HfTaCN [P4/mmm, no. 123] by DFT (r2SCAN) -> logarithmic mean energy of the phonons that couple in r2SCAN 20.3 meV, London penetration depth without defects 34 nm, coherence length without defects in r2SCAN 52 nm, spread of the superconducting gap over the Fermi surface in r2SCAN 31 %, product of λ and the phonons' mean square energy in r2SCAN 1277 meV²
Al4TeS8 [F-43m, no. 216] by DFT (r2SCAN) -> volume 20.5 Å³/atom
(11-20) Sb3AsO6 surface [R-3m, no. 166] by r2SCAN+rVV10 -> surface energy 0.22 J/m2
MgMn2Se2S [P3m1, no. 156] by DFT (r2SCAN) -> largest atomic moment 4.25 μB, magnetisation 0.00 T, lead of parallel spins over the best other order -130 meV per magnetic atom
CdZn2TeI2Br2 [I-4m2] by r2SCANh -> energy of formation -0.82 eV/atom
HgZn2Be7Te10 [C2, no. 5] by r2SCAN+rVV10 -> energy of formation -0.42 eV/atom
Sc3AsSe2 [C2/c, no. 15] by DFT (r2SCAN) -> net moment 0.00 μB/atom
Ni2Cu8Al [I4/mmm, no. 139], pair: Cu Ni by a learned potential, in random cells that it relaxed and DFT didn't -> ordering energy by a learned potential, in cells that it relaxed and DFT didn't 73 meV per atom
InPCl8 [I-4, no. 82], gap: G0W0 by the Bethe-Salpeter equation (on r2SCAN's bands) -> binding energy of the lowest singlet exciton by the Bethe-Salpeter equation 1.162 eV, height of the first bright exciton above the lowest singlet 247 meV, separation of the lowest singlet from the first that isn't dark 0.000 meV, total oscillator strength of the first bright exciton 0.11 per nm³, best-polarised oscillator strength of the first bright exciton 0.2 per nm³, height of the lowest singlet exciton above the lowest triplet 381.3 meV
(1 1 0) Hf4NiPt3 surface [Pmm2, no. 25], nonmagnetic calculation by DFT (r2SCAN) -> surface energy 1.79 J/m2
AgCu3O2 [I4132] by r2SCAN+U -> bulk modulus 106 GPa
Li2In3Sn3 [P-3m1] by DFT (r2SCAN) -> energy of formation -0.21 eV/atom
Ti2NbCdB4 [P3m1] by DFT (r2SCAN) -> volume 11.4 Å³/atom
LiHf3AlC4 [R3m, no. 160] by DFT (r2SCAN) -> density 9.84 g/cm³, energy above competing phases 102 meV/atom, cohesive energy 6.81 eV/atom, states at Fermi level 0.14 per eV per atom
PbSe3 [P-421m, no. 113] by r2SCAN+rVV10 -> energy of formation -0.24 eV/atom
Ta2V4O9 [P-3c1, no. 165] by r2SCAN+U (remark: without LO-TO splitting) -> top optical phonon 699 cm-1
Ca6SnS8 [Fm-3m, no. 225] by hybrid DFT (HSE06) -> energy of formation -1.95 eV/atom
AgHgZn2 [Cmcm] by DFT (r2SCAN) -> volume 16.8 Å³/atom
CdGa4ON4 [R3m] by r2SCANh -> calculated least direct gap 1.41 eV, density 6.50 g/cm³, energy above competing phases 48 meV/atom
Ba2Nb3O9 [P-3m1, no. 164] by DFT (r2SCAN) -> spin polarisation of the current, negative for the minority spin 0.00 %, lowest plasma frequency of any direction 3.28 eV, highest plasma frequency of any direction 3.33 eV, resistivity times mean free path 25.7 10⁻¹⁶ Ω m², resistivity times mean free path, along the best axis 25.5 10⁻¹⁶ Ω m², resistivity times mean free path, along the worst axis 26.3 10⁻¹⁶ Ω m²
Fe3Rh [Fm-3m, no. 225], start: r²SCAN by G0W0 from r2SCAN -> lifetime of electrons at 2 eV by G0W0 5.7 fs, inelastic mean free path of electrons at 2 eV by G0W0 1.8 nm, lifetime of holes at 2 eV by G0W0 6.6 fs, inelastic mean free path of holes at 2 eV by G0W0 1.4 nm, inelastic mean free path of electrons at 5 eV by G0W0 1.1 nm, ratio of majority to minority electrons' paths at 2 eV by G0W0 16.0
MgRh2TiO6 [R3, no. 146] by r2SCAN+U -> volume 10.4 Å³/atom
ZnBe5Te6 [P3m1, no. 156] by DFT (r2SCAN) -> bulk modulus 57 GPa
(1 1 0) Ba2CdTaO6 surface [Fm-3m, no. 225] by r2SCAN+D3 -> surface energy 1.10 J/m2